Calculated properties

Crystal & Symmetry & Method & Formation energy [eV/atom] \\
\hline
hexagonal Ru₄Mn₂BaO₁₁ & P6₃mc, No. 186 & r²SCAN & -1.6 \\
Ni5B2 & C2/c & r²SCAN & -0.3 \\
rhombohedral Al₃GaCdSb₄Se & R3m, No. 160 & r²SCAN+rVV10 & -0.3 \\
triclinic V₂₄Al₇SbO₇₂ & P1̄, No. 2 & r²SCAN & -2.6 \\
ScSb2 & I4/mcm & r²SCAN & -0.6 \\
orthorhombic Cd₄Ag₄Ba₃ & Immm, No. 71 & r²SCAN & -0.3 \\
hexagonal V₂Ta & P6₃/mmc, No. 194 & r²SCAN & -0.1 \\
Zr2Ta3Si4 & P21/c & r²SCAN & -0.9 \\
monoclinic TeS₄O₁₄ & P2₁/c, No. 14 & r²SCAN+rVV10 & -1.2 \\
triclinic Al₁₄Sr₁₂O₃₃ & P1, No. 1 & r²SCAN & -3.3 \\
orthorhombic Au₅Cr & Cmmm, No. 65 & r²SCAN & -0.1 \\
Rb2Sn(OH)6 & R-3 & r²SCAN+rVV10 & -1.5 \\